Calculated properties

crystal & space group & theory & remark & mixing energy relative to BaCaGe and BaMgGe in the Pnma structure [meV/atom] \\
\hline
Ba4CaMg3Ge4 & Pm & DFT-LDA & doubtful: it includes the strain energy of another functional's geometry & 3.883 \\